With r2SCAN, we obtain for CaZn5S4Te2 (P3m1) a formation enthalpy of -0.9 eV per atom. With PET-OMAD-S (machine-learned potential), we obtain for VW2B2 (P4/mbm) a stiffness matrix element C44 of 216.6 GPa, an isotropic Poisson ratio (VRH) of 0.236, a polycrystalline longitudinal sound velocity of 6.331 km/s, a v$_t$ (polycrystal) of 3.721 km/s and an elastic-constant Debye temperature T$_D$ of 557.3 K. Calculations on Ta2O5 (Cmmm) (+1.8% shear strain between [100] and [010]) with HSE06+BSE yield a binding energy E$_b$ of the lowest-energy direct exciton of 0.458 eV and an index of refraction n at a wavelength of 589 nm accounting for electron-hole attraction of 2.333. Experiment gives unstrained Ta2O5 (phase not stated) a refractive index of 2.28 (at 400 nm). With optB88-vdW, we obtain for MoVRuC (P-3m1) an average DOS within approximately ±0.2 eV of the Fermi level of 0.737 states/eV per atom. With HSE06, we obtain for tetragonal BeCd$_4$S$_5$ (I$\bar{4}$) (at 2 GPa) a computed E$_{gap}$ of 2.7 eV. With PET-MAD-S 1.6 (machine-learned potential), we obtain for orthorhombic SrMgCdSn$_2$ (F222) a highest phonon frequency at q = 0 for the cell used in the calculation of 226.7 1/cm. With PBEsol, we obtain for monoclinic Sc$_4$AsSb$_2$Bi (P2/m) (remark: without LO-TO splitting) a highest Γ-point phonon frequency of 260 1/cm. Calculations on tetragonal Al$_2$CS (P$\bar{4}$m2) with PET-OMAD-S+D3(BJ) (machine-learned potential) yield a formation enthalpy of -0.6 eV per atom. Calculations on cubic Nb$_3$Ni (Pm$\bar{3}$n) with SevenNet-l3i5 (machine-learned potential) yield a polycrystalline longitudinal sound velocity of 5.539 km/s, a v$_t$ (polycrystal) of 2.546 km/s and an elastic-constant Debye temperature T$_D$ of 334.1 K. Calculations on tetragonal Ag$_3$H$_2$F (I4/mmm) with TPSS (remark: doubtful: it includes the strain energy of another functional's geometry) yield a formation enthalpy of 0.0 eV per atom. Calculations on orthorhombic GaSbNAs (Pmn2$_1$) with r2SCAN yield a lowest optical phonon frequency at Γ (imaginary shown as negative) of -177.4 1/cm. With HSE12s+SOC, we obtain for trigonal GeSiC (P3m1) (at 1.5 GPa) a computed E$_{gap}$ of 0.0 eV.